hexagonal K₅CuSe₃ in #189, constrained to the K₅NaSe₃ lattice
functional: DFT (PBEsol)
conduction-band effective mass: 0.23 m0

rhombohedral Mg₂HfSiO₆ in #146
functional: mBJ
conduction-band effective mass: 0.87 m0

tetragonal SrMgCl₄ in #123
functional: DFT (PBE)
conduction-band effective mass: 0.42 m0

orthorhombic CaPbSn₂O₆ in #38
functional: DFT (PBE)
conduction-band effective mass: 0.53 m0

monoclinic Sc₂GaAl₃N₆ in #8, +1% uniaxial deformation along [001]
functional: DFT (PBEsol)
conduction-band effective mass: 0.29 m0

monoclinic GaAl₆SbAs₆ in #8
functional: r2SCAN meta-GGA
remark: doubtful
conduction-band effective mass: 0.32 m0

B2 thallium(I) bromide
functional: DFT (PBEsol)
conduction-band effective mass: 0.18 m0
measured: electron mass = 0.52 m_e (polaron mass, low temperature, cyclotron resonance)

tetragonal Cs₂S (caesium sulfide) in #136
functional: rev-vdW-DF2
conduction-band effective mass: 0.38 m0

trigonal SnSi₅C₆ in #156, +2.4% strain along the [0001] axis, no transverse cell relaxation
functional: GFN1-xTB (tight binding)
conduction-band effective mass: 0.84 m0

monoclinic Ag₃AsS₃ (silver thioarsenite) in #15
functional: r2SCAN meta-GGA
conduction-band effective mass: 0.97 m0

MgCd2ZnTe4 in Cm
functional: DFT (PBEsol)
conduction-band effective mass: 0.09 m0

tetragonal K₂Zn₆O₇ in #136, +1.5% (100) biaxial strain
functional: DFT (PBEsol)
conduction-band effective mass: 0.22 m0

trigonal MgCdZn₂O₄ in #156, -1% (112̄0) biaxial strain
functional: DFT (PBEsol)
conduction-band effective mass: 0.16 m0

monoclinic Hf₂Pt₂S₇Se in #8
functional: DFT (PBE)
conduction-band effective mass: 0.44 m0

trigonal Cd₂Zn₂S₃Se in #156
functional: r2SCAN meta-GGA
conduction-band effective mass: 0.16 m0

rhombohedral InAl₂GaO₆ in #146
functional: DFT (PBE)
conduction-band effective mass: 0.30 m0

orthorhombic Pb₂ZrTiO₆ (PZT 50/50) in #25
functional: DFT (PBE)
remark: doubtful
conduction-band effective mass: 1.15 m0

Al2O3 in Pna21, -1.2% biaxial strain in the (010) plane
functional: r2SCAN meta-GGA
conduction-band effective mass: 0.40 m0

rhombohedral ordered MgS₀.₆Se₀.₄ in #160
functional: r2SCAN meta-GGA
conduction-band effective mass: 0.25 m0

monoclinic ordered Sn₀.₅Si₀.₅O₂ in #3
functional: r2SCAN meta-GGA
conduction-band effective mass: 0.48 m0

Hf2ZrTi2O10 in R3m
functional: vdW-DF
remark: doubtful
conduction-band effective mass: 4.03 m0

orthorhombic ordered MoS₀.₅Se₁.₅ in #44, +1% (010) biaxial strain
functional: r2SCAN+D3(BJ)
conduction-band effective mass: 0.63 m0

tetragonal AlTaO₄ (aluminium tantalate) in #109, +3% (001) biaxial strain
functional: DFT (PBE)
conduction-band effective mass: 1.08 m0

orthorhombic AsTaO₄ in #65, at 3 GPa
functional: DFT (PBEsol)
conduction-band effective mass: 0.29 m0

rhombohedral B₆N₅P in #155
functional: GFN1-xTB (tight binding)
conduction-band effective mass: 1.45 m0

CrMoO₆, freestanding sheet, under an in-plane biaxial strain of +1%
functional: DFT-LDA
conduction-band effective mass: 0.90 m0

rhombohedral perovskite potassium niobium oxide
functional: r2SCAN meta-GGA
conduction-band effective mass: 0.78 m0

beta-zirconium nitride chloride, -3% (0001) biaxial strain
functional: r2SCAN+D3(BJ)
conduction-band effective mass: 0.74 m0

hexagonal MoSeS (molybdenum sulfide selenide) in #187, +1.5% biaxial strain parallel to (0001), zero out-of-plane strain
functional: GFN1-xTB (tight binding)
remark: doubtful: it relaxed to a cell whose proportions differ from the given one's by over 8%
conduction-band effective mass: 1.06 m0

monoclinic InGaO₃ in #12, at 16 GPa
functional: DFT (PBE)
conduction-band effective mass: 0.21 m0

orthorhombic ordered Hf₀.₇₅Ti₀.₂₅O₂ in #21, -1% (001) biaxial strain
functional: LDA+U
conduction-band effective mass: 0.84 m0

trigonal ordered In₀.₂₅Ga₀.₇₅N in #156, -1% uniaxial deformation along [0001]
functional: DFT (PBEsol)
conduction-band effective mass: 0.12 m0